Compound; Symmetry; Case; Functional; Result
ZnTaN2; No. 123; -; PBEsol; "ρ_0λ averaged over transport directions 11.10 10⁻¹⁶ Ω m²; ρλ perpendicular to the c-axis 10.44 10⁻¹⁶ Ω m²; ρλ along the c-axis 12.72 10⁻¹⁶ Ω m²; Poisson's ratio (Voigt–Reuss–Hill average) 0.305; longitudinal wave speed c_L in a polycrystal 6.409 km/s; transverse sound velocity v_t of the polycrystalline aggregate 3.395 km/s"
NiCu2Pt; No. 123; -; PBEsol; "ρ_0λ averaged over transport directions 6.563 10⁻¹⁶ Ω m²; ρλ perpendicular to the c-axis 5.780 10⁻¹⁶ Ω m²; ρλ along the c-axis 9.002 10⁻¹⁶ Ω m²; Poisson's ratio (Voigt–Reuss–Hill average) 0.352; longitudinal wave speed c_L in a polycrystal 4.843 km/s; transverse sound velocity v_t of the polycrystalline aggregate 2.314 km/s"
Ti2NiGa; No. 123; with the lattice vectors of Sc2NiGa; PBEsol; "ρ_0λ averaged over transport directions 11.95 10⁻¹⁶ Ω m²; ρλ perpendicular to the c-axis 10.76 10⁻¹⁶ Ω m²; ρλ along the c-axis 15.36 10⁻¹⁶ Ω m²"
BaPdInSn; No. 160; -; PBEsol; "ρ_0λ averaged over transport directions 18.45 10⁻¹⁶ Ω m²; ρλ perpendicular to the c-axis 16.72 10⁻¹⁶ Ω m²; ρλ along the c-axis 23.28 10⁻¹⁶ Ω m²; Poisson's ratio (Voigt–Reuss–Hill average) 0.315; longitudinal wave speed c_L in a polycrystal 3.388 km/s; transverse sound velocity v_t of the polycrystalline aggregate 1.759 km/s"
LaYInGa; No. 99; -; PBEsol; "ρ_0λ averaged over transport directions 20.48 10⁻¹⁶ Ω m²; ρλ perpendicular to the c-axis 19.48 10⁻¹⁶ Ω m²; ρλ along the c-axis 22.82 10⁻¹⁶ Ω m²; Poisson's ratio (Voigt–Reuss–Hill average) 0.302; longitudinal wave speed c_L in a polycrystal 3.849 km/s; transverse sound velocity v_t of the polycrystalline aggregate 2.049 km/s"
La2AgC; No. 166; -; PBEsol; "ρ_0λ averaged over transport directions 19.94 10⁻¹⁶ Ω m²; ρλ perpendicular to the c-axis 14.50 10⁻¹⁶ Ω m²; ρλ along the c-axis 79.79 10⁻¹⁶ Ω m²; Poisson's ratio (Voigt–Reuss–Hill average) 0.329; longitudinal wave speed c_L in a polycrystal 3.480 km/s; transverse sound velocity v_t of the polycrystalline aggregate 1.756 km/s"
ZrAl2Si; No. 139; -; PBEsol; "ρ_0λ averaged over transport directions 12.55 10⁻¹⁶ Ω m²; ρλ perpendicular to the c-axis 13.92 10⁻¹⁶ Ω m²; ρλ along the c-axis 10.48 10⁻¹⁶ Ω m²; Poisson's ratio (Voigt–Reuss–Hill average) 0.221; longitudinal wave speed c_L in a polycrystal 7.197 km/s; transverse sound velocity v_t of the polycrystalline aggregate 4.307 km/s"
Y2MgAl; No. 123; -; PBEsol; "ρ_0λ averaged over transport directions 22.59 10⁻¹⁶ Ω m²; ρλ perpendicular to the c-axis 22.35 10⁻¹⁶ Ω m²; ρλ along the c-axis 23.11 10⁻¹⁶ Ω m²; Poisson's ratio (Voigt–Reuss–Hill average) 0.252; longitudinal wave speed c_L in a polycrystal 5.041 km/s; transverse sound velocity v_t of the polycrystalline aggregate 2.903 km/s"